1. BaPdCdGa in #160, uniaxially strained by +1% along [0001]: optB86b-vdW D(E) averaged from about 0.2 eV below to about 0.2 eV above E_F 0.638 states/eV per atom, mean magnitude of the group velocity on the Fermi surface 4.662 10⁵ m/s
2. YScZnIn in F-43m, on the lattice of YScAgIn: DFT-PBEsol D(E) averaged from about 0.2 eV below to about 0.2 eV above E_F 0.791 states/eV per atom, mean magnitude of the group velocity on the Fermi surface 2.829 10⁵ m/s, directionally averaged bare plasma frequency 3.062 eV, product of resistivity and electron mean free path, averaged over directions 18.61 10⁻¹⁶ Ω m²
3. MnGa in Cmcm, +1.2% shear strain between [100] and [010]: TM D(E) averaged from about 0.2 eV below to about 0.2 eV above E_F 0.672 states/eV per atom, mean magnitude of the group velocity on the Fermi surface 4.102 10⁵ m/s, spin polarisation of the electronic states near the Fermi level -34.44 %, max. atomic spin moment m_s 3.157 μB
4. Sr2Au3Ge in #166, +1.5% isotropic strain within the (0001) plane: DFT-PBEsol D(E) averaged from about 0.2 eV below to about 0.2 eV above E_F 0.402 states/eV per atom, ⟨σ_∥⟩ (tension positive) 1.774 GPa
5. IrRhZnAl in F-43m, -1.6% biaxial strain in the (110) plane: OFR2 D(E) averaged from about 0.2 eV below to about 0.2 eV above E_F 0.245 states/eV per atom, mean magnitude of the group velocity on the Fermi surface 9.203 10⁵ m/s, elastic strain energy 10.08 meV/atom, ⟨σ_∥⟩ (tension positive) -7.531 GPa
6. NbRu7 in #187: BEEF-vdW D(E) averaged from about 0.2 eV below to about 0.2 eV above E_F 0.947 states/eV per atom
7. SrIr2As2 in #139: DFT-r2SCAN D(E) averaged from about 0.2 eV below to about 0.2 eV above E_F 0.401 states/eV per atom, directionally averaged bare plasma frequency 4.419 eV, ħω_p,ab 4.152 eV, intraband plasma frequency ω_p (E ∥ c) 4.909 eV, product of resistivity and electron mean free path, averaged over directions 15.41 10⁻¹⁶ Ω m², ρ_0λ within the basal plane 17.63 10⁻¹⁶ Ω m²
8. TaRuCu in I4mm: optB88-vdW D(E) averaged from about 0.2 eV below to about 0.2 eV above E_F 0.570 states/eV per atom, mean magnitude of the group velocity on the Fermi surface 2.046 10⁵ m/s
9. Zr4NiGa in #97: HSEsol D(E) averaged from about 0.2 eV below to about 0.2 eV above E_F 0.836 states/eV per atom
10. NaBaZr2O6 in #123, using the NaBaNb2O6 cell parameters: DFT (LDA) D(E) averaged from about 0.2 eV below to about 0.2 eV above E_F 0.711 states/eV per atom
11. Zr2PtPd in #65: optB88-vdW D(E) averaged from about 0.2 eV below to about 0.2 eV above E_F 1.058 states/eV per atom, mean magnitude of the group velocity on the Fermi surface 4.424 10⁵ m/s
12. TiZn5 in #65, using the HfZn5 cell parameters: DFT-PBEsol D(E) averaged from about 0.2 eV below to about 0.2 eV above E_F 0.474 states/eV per atom